Relaxed structures from a DFT study of Ti on Zn's site in MgZn7Se8 (F-43m)

They can include metastable forms and reference structures, such as a clean host or a free molecule. Learned potentials proposed many of the starting structures, and made any amorphous part.

A periodic cell (Mg4Se32TiZn27, charge +1, net moment 1 μB), relaxed in HSE06:
64
Lattice="0 11.4043 0 -11.4043 0 0 0 0 11.4043" pbc="T T T"
Zn -2.85 2.833 0.001
Zn -8.57 8.552 0
Se -4.277 1.414 1.419
Se -7.163 4.241 1.435
Se -1.422 4.265 1.416
Se -9.989 7.126 1.419
Se -4.245 7.159 1.442
Se -1.456 9.948 1.449
Se -7.138 9.98 1.416
Se -9.952 1.452 1.453
Zn -5.743 2.807 2.806
Zn -0.005 2.839 2.846
Zn -8.597 5.66 2.805
Zn -2.818 5.722 2.806
Zn -5.682 8.586 2.806
Zn -0.011 8.55 2.843
Zn -8.565 11.398 2.844
Zn -2.853 11.393 2.843
Se -7.165 1.448 4.242
Se -9.955 4.239 4.243
Se -4.269 4.257 4.232
Se -7.147 7.134 4.232
Se -1.46 7.153 4.242
Se -4.25 9.943 4.242
Se -1.431 1.421 4.267
Se -9.983 9.972 4.266
Mg -5.702 0.001 5.693
Zn -8.584 2.818 5.675
Zn -2.824 2.814 5.729
Ti -5.689 5.715 5.682
Mg 0.001 5.701 5.693
Zn -8.589 8.58 5.728
Zn -2.828 8.575 5.677
Zn -0.004 11.399 5.695
Se -9.98 1.423 7.123
Se -1.453 4.245 7.147
Se -7.125 4.277 7.146
Se -7.158 9.95 7.147
Se -1.429 9.974 7.124
Se -4.25 1.449 7.154
Se -4.271 7.131 7.172
Se -9.954 7.154 7.153
Zn -0.007 2.839 8.549
Zn -8.563 11.396 8.549
Zn -5.679 2.813 8.586
Zn -8.591 5.723 8.584
Zn -2.816 5.658 8.594
Zn -5.745 8.587 8.593
Zn -0.006 8.55 8.552
Zn -2.853 11.397 8.552
Se -1.46 1.451 9.94
Se -9.952 9.943 9.939
Se -7.138 1.418 9.971
Se -4.246 4.234 9.957
Se -9.985 4.265 9.97
Se -1.424 7.127 9.975
Se -7.169 7.156 9.956
Se -4.276 9.979 9.975
Mg 0 -0.001 11.395
Zn -8.565 2.838 11.395
Mg -5.702 5.701 11.398
Zn -0.003 5.693 11.398
Zn -2.848 8.555 11.4
Zn -5.71 11.4 11.398

A periodic cell (Mg4Se32TiZn27, net moment 2 μB), relaxed in HSE06:
64
Lattice="0 11.4043 0 -11.4043 0 0 0 0 11.4043" pbc="T T T"
Zn -8.554 2.85 0.001
Zn -2.852 8.552 0.003
Se -4.27 1.413 1.41
Se -7.156 4.247 1.45
Se -1.413 4.268 1.408
Se -9.991 7.133 1.41
Se -7.136 9.991 1.408
Se -1.452 9.951 1.447
Se -9.948 1.456 1.452
Se -4.244 7.159 1.455
Zn -8.556 -0.001 2.848
Zn -5.702 2.826 2.824
Zn 0 2.848 2.848
Zn -8.578 5.701 2.824
Zn -2.828 5.694 2.824
Zn -5.71 8.576 2.824
Zn -0.008 8.552 2.846
Zn -2.852 11.396 2.846
Se -7.162 1.456 4.239
Se -9.947 4.242 4.239
Se -4.215 4.213 4.211
Se -7.191 7.188 4.21
Se -1.459 7.159 4.24
Se -4.245 9.945 4.24
Se -1.415 1.413 4.265
Se -9.991 9.989 4.264
Mg -5.699 0.004 5.695
Zn -8.578 2.826 5.704
Zn -2.828 2.826 5.697
Mg -11.4 5.705 5.695
Ti -5.695 5.709 5.691
Zn -8.578 8.576 5.697
Zn -2.828 8.576 5.705
Zn -0.001 11.403 5.697
Se -9.99 1.414 7.131
Se -1.413 9.991 7.131
Se -4.244 1.457 7.157
Se -7.185 4.218 7.18
Se -1.454 4.248 7.152
Se -9.947 7.16 7.157
Se -4.215 7.189 7.187
Se -7.156 9.95 7.151
Zn -0.006 2.849 8.549
Zn -8.555 11.397 8.549
Zn -2.853 0 8.551
Zn -5.709 2.826 8.574
Zn -8.578 5.694 8.573
Zn -2.828 5.701 8.574
Zn -5.703 8.575 8.574
Zn 0 8.551 8.551
Se -1.457 1.456 9.943
Se -4.244 4.243 9.943
Se -7.161 7.159 9.943
Se -9.948 9.947 9.943
Se -7.136 1.414 9.984
Se -9.989 4.267 9.984
Se -1.415 7.134 9.986
Se -4.27 9.989 9.986
Mg -11.401 0.003 11.396
Zn -2.853 2.847 11.399
Mg -5.699 5.705 11.398
Zn -0.001 5.7 11.4
Zn -8.557 8.55 11.399
Zn -5.704 11.403 11.4

A periodic cell (Mg4Se32TiZn27, charge +2), relaxed in DD-RSH-CAM:
64
Lattice="0 11.4043 0 -11.4043 0 0 0 0 11.4043" pbc="T T T"
Zn -2.843 2.838 0.001
Zn -8.565 8.56 0
Zn -2.843 8.562 -0.001
Se -4.273 1.429 1.428
Se -9.954 1.451 1.446
Se -7.147 4.256 1.43
Se -1.43 4.272 1.425
Se -9.975 7.131 1.428
Se -4.254 7.151 1.437
Se -7.132 9.973 1.425
Se -1.446 9.958 1.441
Zn -5.771 2.794 2.792
Zn -0.005 2.839 2.839
Zn -8.611 5.631 2.79
Zn -2.799 5.759 2.793
Zn -5.646 8.604 2.796
Zn -0.005 8.562 2.838
Zn -8.566 11.399 2.838
Zn -2.843 11.399 2.838
Se -7.153 1.436 4.249
Se -1.442 7.15 4.248
Se -4.253 9.961 4.249
Se -1.432 1.429 4.268
Se -9.968 4.251 4.25
Se -4.314 4.306 4.309
Se -7.098 7.089 4.309
Se -9.975 9.972 4.268
Zn -8.609 2.794 5.634
Zn -2.8 8.604 5.641
Mg -5.698 0.002 5.693
Zn 0 -0.001 5.699
Mg -11.403 5.706 5.693
Ti -5.691 5.712 5.687
Zn -2.795 2.793 5.768
Zn -8.611 8.608 5.766
Se -9.971 1.432 7.128
Se -4.254 1.436 7.148
Se -7.074 4.328 7.07
Se -1.434 4.256 7.143
Se -9.968 7.15 7.147
Se -4.314 7.089 7.094
Se -7.147 9.969 7.142
Se -1.43 9.974 7.127
Zn -5.638 2.795 8.605
Zn 0 2.841 8.558
Zn -2.795 5.631 8.606
Zn -8.608 5.764 8.602
Zn -5.772 8.607 8.606
Zn -0.004 8.561 8.561
Zn -8.562 11.403 8.558
Zn -2.844 11.399 8.56
Se -1.452 1.45 9.948
Se -9.953 9.952 9.949
Se -7.132 1.432 9.967
Se -9.971 4.271 9.966
Se -4.254 4.251 9.964
Se -7.153 7.149 9.963
Se -1.432 7.131 9.97
Se -4.274 9.972 9.97
Mg -11.4 0.004 11.395
Zn -5.704 -0.001 11.4
Zn -8.562 2.841 11.399
Mg -5.698 5.706 11.398
Zn 0 5.7 11.399

A periodic cell (Mg4Se32TiZn27, charge +1, net moment 1 μB), relaxed in DD-RSH-CAM:
64
Lattice="0 11.4043 0 -11.4043 0 0 0 0 11.4043" pbc="T T T"
Zn -2.85 2.833 0.001
Zn -8.57 8.552 0
Se -9.958 1.446 1.446
Se -4.278 1.414 1.42
Se -7.155 4.248 1.428
Se -1.423 4.264 1.418
Se -9.99 7.126 1.42
Se -4.252 7.152 1.436
Se -7.139 9.98 1.417
Se -1.449 9.955 1.442
Zn -5.744 2.808 2.806
Zn -0.004 2.839 2.846
Zn -8.596 5.659 2.805
Zn -2.819 5.723 2.806
Zn -5.681 8.585 2.806
Zn -0.012 8.551 2.843
Zn -8.565 11.399 2.845
Zn -2.853 11.392 2.844
Se -4.274 4.261 4.234
Se -7.143 7.129 4.233
Se -7.158 1.442 4.25
Se -1.432 1.422 4.267
Se -9.96 4.245 4.251
Se -1.455 7.145 4.25
Se -4.258 9.948 4.251
Se -9.983 9.971 4.267
Mg -5.701 0.001 5.693
Zn -8.58 2.821 5.677
Zn -2.826 2.817 5.726
Mg -11.403 5.702 5.693
Ti -5.69 5.714 5.684
Zn -8.586 8.577 5.725
Zn -2.83 8.573 5.679
Zn -0.004 11.399 5.695
Se -9.98 1.423 7.123
Se -4.257 1.444 7.146
Se -7.123 4.279 7.146
Se -1.447 4.253 7.138
Se -9.959 7.146 7.145
Se -7.15 9.956 7.138
Se -1.43 9.974 7.124
Se -4.275 7.127 7.17
Zn -0.008 2.84 8.547
Zn -8.562 11.395 8.547
Zn -5.679 2.814 8.585
Zn -8.59 5.723 8.584
Zn -2.816 5.657 8.593
Zn -5.746 8.587 8.592
Zn -0.004 8.551 8.551
Zn -2.853 11.398 8.551
Se -1.454 1.445 9.946
Se -9.958 9.949 9.946
Se -7.138 1.418 9.97
Se -4.253 4.241 9.964
Se -9.986 4.265 9.97
Se -7.162 7.148 9.963
Se -1.424 7.127 9.975
Se -4.276 9.979 9.975
Mg 0.001 -0.001 11.394
Zn -8.564 2.839 11.396
Mg -5.701 5.702 11.397
Zn -0.003 5.693 11.397
Zn -2.848 8.555 11.4
Zn -5.71 11.4 11.398

A periodic cell (Mg4Se32TiZn27, net moment 2 μB), relaxed in DD-RSH-CAM:
64
Lattice="0 11.4043 0 -11.4043 0 0 0 0 11.4043" pbc="T T T"
Zn -8.554 2.85 0.001
Zn -2.851 8.553 0.002
Se -9.954 1.449 1.446
Se -4.27 1.412 1.41
Se -7.149 4.254 1.443
Se -1.413 4.267 1.408
Se -9.992 7.133 1.41
Se -4.251 7.153 1.449
Se -7.136 9.99 1.408
Se -1.446 9.958 1.44
Zn -8.556 0 2.847
Zn -5.703 2.826 2.823
Zn 0.001 2.848 2.848
Zn -8.578 5.701 2.823
Zn -2.828 5.695 2.824
Zn -5.709 8.576 2.824
Zn -0.008 8.552 2.845
Zn -2.852 11.396 2.846
Se -7.155 1.45 4.246
Se -9.954 4.249 4.246
Se -4.213 4.21 4.209
Se -7.194 7.19 4.209
Se -1.453 7.152 4.247
Se -4.252 9.951 4.247
Se -1.415 1.412 4.264
Se -9.991 9.989 4.264
Mg -5.699 0.004 5.694
Zn -8.578 2.826 5.704
Zn -2.827 2.826 5.698
Mg -11.4 5.705 5.694
Ti -5.696 5.708 5.692
Zn -8.578 8.576 5.697
Zn -2.828 8.576 5.704
Zn -0.001 11.403 5.697
Se -9.99 1.413 7.131
Se -1.447 4.255 7.144
Se -7.149 9.956 7.144
Se -1.413 9.991 7.131
Se -4.251 1.45 7.15
Se -7.188 4.215 7.183
Se -9.953 7.153 7.15
Se -4.213 7.191 7.19
Zn -0.006 2.849 8.548
Zn -8.554 11.397 8.548
Zn -2.853 0 8.551
Zn -5.709 2.826 8.574
Zn -8.578 5.695 8.573
Zn -2.828 5.701 8.574
Zn -5.703 8.576 8.573
Zn 0.001 8.551 8.551
Se -1.451 1.449 9.95
Se -4.251 4.249 9.95
Se -7.155 7.152 9.949
Se -9.954 9.953 9.95
Se -7.137 1.413 9.985
Se -9.99 4.267 9.985
Se -1.415 7.134 9.987
Se -4.27 9.989 9.987
Mg -11.4 0.003 11.395
Zn -5.704 -0.001 11.4
Zn -2.853 2.847 11.399
Mg -5.699 5.705 11.397
Zn -0.001 5.699 11.4
Zn -8.557 8.55 11.399
